Simulation summary

We ran r2SCAN on Si (Fd-3m) with Al on 1.56% of the Si sites (7.7×10²⁰ cm⁻³) (periodic array of neutral dopants, at the undoped r2SCAN lattice, no spin-orbit coupling) (remark: the same calculation in HSE06 missed its lab check) and found that its optical effective mass of the holes is 0.374 m_e and its unscreened plasma energy is 1.69 eV.

When Si (Fd-3m) doped with 0.781 at.% substitutional B (3.9×10²⁰ cm⁻³) (periodic array of neutral dopants, at the undoped r2SCAN lattice, no spin-orbit coupling) is calculated with LAK on r²SCAN geometries (remark: the same calculation in HSE06 missed its lab check), the optical effective mass of the holes is 0.362 m_e and the unscreened plasma energy is 1.21 eV.

When 2H-WSe2 (P63/mmc) with As on 6.25% of the Se sites (2.0×10²¹ cm⁻³) (bulk layered crystal, periodic array of neutral dopants, at the undoped r2SCAN+rVV10 lattice, no spin-orbit coupling) is calculated with r²SCAN on r²SCAN+rVV10 geometries (remark: the same calculation in HSE06 missed its lab check; the sampled k-points may miss some valleys), the optical effective mass of the holes is 0.924 m_e and the unscreened plasma energy is 1.73 eV.

We ran r2SCAN on SiGe (space group F-43m) doped with 8.7×10²⁰ cm⁻³ B occupying 3.7% of the Si sublattice (ordered alloy, periodic array of neutral dopants, at the undoped r2SCAN lattice, no spin-orbit coupling) (remark: the same calculation in HSE06 missed its lab check) and found that its optical effective mass of the holes is 0.325 m_e and its unscreened plasma energy is 1.92 eV.

When 2H-WSe2 (P63/mmc) with Ta on 2% of the W sites (3.2×10²⁰ cm⁻³) (bulk layered crystal, periodic array of neutral dopants, at the undoped r2SCAN+rVV10 lattice, no spin-orbit coupling) is calculated with LAK on r²SCAN+rVV10 geometries (remark: the same calculation in HSE06 missed its lab check; the sampled k-points may miss some valleys), the optical effective mass of the holes is 0.859 m_e and the unscreened plasma energy is 0.720 eV.

When Si (Fd-3m) doped with 1.56 at.% substitutional Tl (7.7×10²⁰ cm⁻³) (periodic array of neutral dopants, at the undoped r2SCAN lattice, no spin-orbit coupling) is calculated with r2SCAN (remark: the same calculation in HSE06 missed its lab check; the mass is rough, as the band is strongly mixed), the optical effective mass of the holes is 0.379 m_e and the unscreened plasma energy is 1.68 eV.

We ran TASK on r²SCAN geometries on GaN (P63mc) with Mg on 6.25% of the Ga sites (2.7×10²¹ cm⁻³) (periodic array of neutral dopants, at the undoped r2SCAN lattice, no spin-orbit coupling) (remark: the same calculation in HSE06 missed its lab check; the mass is rough, as the band is strongly mixed) and found that its optical effective mass of the holes is 1.83 m_e and its unscreened plasma energy is 1.44 eV.

We ran r2SCAN on SiGe (space group F-43m) doped with 7.3×10²⁰ cm⁻³ Al occupying 3.12% of the Si sublattice (ordered alloy, periodic array of neutral dopants, at the undoped r2SCAN lattice, no spin-orbit coupling) (remark: the same calculation in HSE06 missed its lab check) and found that its optical effective mass of the holes is 0.322 m_e and its unscreened plasma energy is 1.77 eV.

When Si (Fd-3m) doped with 1.85 at.% substitutional Ga (9.2×10²⁰ cm⁻³) (periodic array of neutral dopants, at the undoped r2SCAN lattice, no spin-orbit coupling) is calculated with TASK on r²SCAN geometries (remark: the same calculation in HSE06 missed its lab check), the optical effective mass of the holes is 0.341 m_e and the unscreened plasma energy is 1.93 eV.

We ran TASK on r²SCAN geometries on SiGe (space group F-43m) doped with 8.7×10²⁰ cm⁻³ Ga occupying 3.7% of the Ge sublattice (ordered alloy, periodic array of neutral dopants, at the undoped r2SCAN lattice, no spin-orbit coupling) (remark: the same calculation in HSE06 missed its lab check) and found that its optical effective mass of the holes is 0.301 m_e and its unscreened plasma energy is 1.99 eV.

When Si (Fd-3m) doped with 1.56 at.% substitutional Ga (7.7×10²⁰ cm⁻³) (periodic array of neutral dopants, at the undoped r2SCAN lattice, no spin-orbit coupling) is calculated with TASK on r²SCAN geometries (remark: the same calculation in HSE06 missed its lab check), the optical effective mass of the holes is 0.334 m_e and the unscreened plasma energy is 1.79 eV.

We ran r²SCAN on r²SCAN+rVV10 geometries on 2H-MoS₂ (P63/mmc) substitutionally doped with arsenic to 7.7×10²⁰ cm⁻³ (2.08% of the sulfur sites) (bulk layered crystal, periodic array of neutral dopants, at the undoped r2SCAN+rVV10 lattice, no spin-orbit coupling) (remark: the same calculation in HSE06 missed its lab check) and found that its optical effective mass of the holes is 0.892 m_e and its unscreened plasma energy is 1.09 eV.

When SiGe (space group F-43m) doped with 3.7×10²⁰ cm⁻³ Al occupying 1.56% of the Si sublattice (ordered alloy, periodic array of neutral dopants, at the undoped r2SCAN lattice, no spin-orbit coupling) is calculated with r2SCAN (remark: the same calculation in HSE06 missed its lab check), the optical effective mass of the holes is 0.306 m_e and the unscreened plasma energy is 1.29 eV.

When SiGe (F-43m) with 6.25% of the Si atoms replaced by In (1.5×10²¹ cm⁻³) (ordered alloy, periodic array of neutral dopants, at the undoped r2SCAN lattice, no spin-orbit coupling) is calculated with HSE06 on r²SCAN geometries (remark: this method missed its lab check; the mass is rough, as the band is strongly mixed), the optical effective mass of the holes is 0.353 m_e and the unscreened plasma energy is 2.39 eV.

When P63mc 4H-SiC with 6.25% Al occupancy of the Si sublattice (3.0×10²¹ cm⁻³) (periodic array of neutral dopants, site beside 4 C (hexagonal), at the undoped r2SCAN lattice, site symmetry 3m, no spin-orbit coupling) is calculated with HSE06 on r²SCAN geometries (remark: this method missed its lab check; another form is close in energy, and other methods may prefer it; the mass is rough, as the band is strongly mixed), the optical effective mass of the holes is 1.23 m_e and the unscreened plasma energy is 1.84 eV.

When SiGe (space group F-43m) doped with 7.3×10²⁰ cm⁻³ Ga occupying 3.12% of the Si sublattice (ordered alloy, periodic array of neutral dopants, at the undoped r2SCAN lattice, no spin-orbit coupling) is calculated with HSE06 on r²SCAN geometries (remark: this method missed its lab check), the optical effective mass of the holes is 0.320 m_e and the unscreened plasma energy is 1.78 eV.

When 4H-SiC (P63mc) with Al on 2.08% of the Si sites (1.0×10²¹ cm⁻³) (periodic array of neutral dopants, site beside 4 C (hexagonal), at the undoped r2SCAN lattice, site symmetry 3m, no spin-orbit coupling) is calculated with r2SCAN (remark: the same calculation in HSE06 missed its lab check; another form is close in energy, and other methods may prefer it), the optical effective mass of the holes is 1.17 m_e and the unscreened plasma energy is 1.09 eV.

When SiGe (space group F-43m) doped with 7.3×10²⁰ cm⁻³ In occupying 3.12% of the Ge sublattice (ordered alloy, periodic array of neutral dopants, at the undoped r2SCAN lattice, no spin-orbit coupling) is calculated with TASK on r²SCAN geometries (remark: the same calculation in HSE06 missed its lab check), the optical effective mass of the holes is 0.300 m_e and the unscreened plasma energy is 1.84 eV.

We ran LAK on r²SCAN geometries on heavily boron-doped 3C-SiC (F-43m, doping concentration 3.0×10²¹ cm⁻³, 6.25% C-site substitution) (periodic array of neutral dopants, at the undoped r2SCAN lattice, no spin-orbit coupling) (remark: the same calculation in HSE06 missed its lab check; the mass is rough, as the band is strongly mixed) and found that its optical effective mass of the holes is 0.732 m_e and its unscreened plasma energy is 2.39 eV.

When crystalline Si₃Ge (P-4m2) with 1.9×10²⁰ cm⁻³ of Al impurities at 1.56% Ge-site occupancy (ordered alloy, periodic array of neutral dopants, at the undoped r2SCAN lattice, no spin-orbit coupling) is calculated with r2SCAN (remark: the same calculation in HSE06 missed its lab check), the optical effective mass of the holes is 0.322 m_e and the unscreened plasma energy is 0.899 eV.

When 2H-MoSe₂ (P63/mmc) substitutionally doped with niobium to 3.2×10²⁰ cm⁻³ (2% of the molybdenum sites) (bulk layered crystal, periodic array of neutral dopants, at the undoped r2SCAN+rVV10 lattice, no spin-orbit coupling) is calculated with r²SCAN on r²SCAN+rVV10 geometries (remark: the same calculation in HSE06 missed its lab check), the optical effective mass of the holes is 0.988 m_e and the unscreened plasma energy is 0.671 eV.

When 2H-WS₂ (P63/mmc) substitutionally doped with nitrogen to 5.7×10²⁰ cm⁻³ (1.56% of the sulfur sites) (bulk layered crystal, periodic array of neutral dopants, at the undoped r2SCAN+rVV10 lattice, no spin-orbit coupling) is calculated with TASK on r²SCAN+rVV10 geometries (remark: the same calculation in HSE06 missed its lab check; the mass is rough, as the band is strongly mixed), the optical effective mass of the holes is 0.864 m_e and the unscreened plasma energy is 0.958 eV.

When crystalline Si₃Ge (P-4m2) with 3.8×10²⁰ cm⁻³ of Al impurities at 3.12% Ge-site occupancy (ordered alloy, periodic array of neutral dopants, at the undoped r2SCAN lattice, no spin-orbit coupling) is calculated with LAK on r²SCAN geometries (remark: the same calculation in HSE06 missed its lab check), the optical effective mass of the holes is 0.353 m_e and the unscreened plasma energy is 1.21 eV.

We ran LAK on r²SCAN geometries on crystalline Si₃Ge (P-4m2) with 2.5×10²⁰ cm⁻³ of B impurities at 2.08% Ge-site occupancy (ordered alloy, periodic array of neutral dopants, at the undoped r2SCAN lattice, no spin-orbit coupling) (remark: the same calculation in HSE06 missed its lab check) and found that its optical effective mass of the holes is 0.334 m_e and its unscreened plasma energy is 1.02 eV.

When 2H-WSe₂ (P63/mmc) substitutionally doped with arsenic to 5.0×10²⁰ cm⁻³ (1.56% of the selenium sites) (bulk layered crystal, periodic array of neutral dopants, at the undoped r2SCAN+rVV10 lattice, no spin-orbit coupling) is calculated with LAK on r²SCAN+rVV10 geometries (remark: the same calculation in HSE06 missed its lab check; the sampled k-points may miss some valleys), the optical effective mass of the holes is 0.882 m_e and the unscreened plasma energy is 0.888 eV.

We ran TASK on r²SCAN geometries on heavily aluminum-doped 3C-SiC (F-43m, doping concentration 1.8×10²¹ cm⁻³, 3.7% Si-site substitution) (periodic array of neutral dopants, at the undoped r2SCAN lattice, no spin-orbit coupling) (remark: the same calculation in HSE06 missed its lab check) and found that its optical effective mass of the holes is 0.747 m_e and its unscreened plasma energy is 1.82 eV.

When SiGe (space group F-43m) doped with 3.7×10²⁰ cm⁻³ Tl occupying 1.56% of the Ge sublattice (ordered alloy, periodic array of neutral dopants, at the undoped r2SCAN lattice, no spin-orbit coupling) is calculated with TASK on r²SCAN geometries (remark: the same calculation in HSE06 missed its lab check), the optical effective mass of the holes is 0.294 m_e and the unscreened plasma energy is 1.31 eV.

When GaN (hexagonal, P63mc) with 6.25% Be occupancy on the Ga site (2.7×10²¹ cm⁻³) (periodic array of neutral dopants, at the undoped r2SCAN lattice, no spin-orbit coupling) is calculated with HSE06 on r²SCAN geometries (remark: this method missed its lab check), the optical effective mass of the holes is 1.29 m_e and the unscreened plasma energy is 1.72 eV.

When P63mc 4H-SiC with 2.08% Ga occupancy of the Si sublattice (1.0×10²¹ cm⁻³) (periodic array of neutral dopants, site beside 4 C (hexagonal), at the undoped r2SCAN lattice, site symmetry 3m, no spin-orbit coupling) is calculated with TASK on r²SCAN geometries (remark: the same calculation in HSE06 missed its lab check; another form is close in energy, and other methods may prefer it), the optical effective mass of the holes is 1.14 m_e and the unscreened plasma energy is 1.11 eV.

We ran LAK on r²SCAN geometries on Zn-doped GaN (P63mc, 1.39% of Ga sites substituted, 6.1×10²⁰ cm⁻³) (periodic array of neutral dopants, at the undoped r2SCAN lattice, no spin-orbit coupling) (remark: the same calculation in HSE06 missed its lab check; the mass is rough, as the band is strongly mixed) and found that its optical effective mass of the holes is 1.76 m_e and its unscreened plasma energy is 0.692 eV.

We ran TASK on r²SCAN geometries on Si (Fd-3m) with Tl on 3.12% of the Si sites (1.5×10²¹ cm⁻³) (periodic array of neutral dopants, at the undoped r2SCAN lattice, no spin-orbit coupling) (remark: the same calculation in HSE06 missed its lab check; the mass is rough, as the band is strongly mixed) and found that its optical effective mass of the holes is 0.364 m_e and its unscreened plasma energy is 2.42 eV.

When SiGe (space group F-43m) doped with 2.2×10²⁰ cm⁻³ B occupying 0.926% of the Si sublattice (ordered alloy, periodic array of neutral dopants, at the undoped r2SCAN lattice, no spin-orbit coupling) is calculated with r2SCAN (remark: the same calculation in HSE06 missed its lab check), the optical effective mass of the holes is 0.289 m_e and the unscreened plasma energy is 1.02 eV.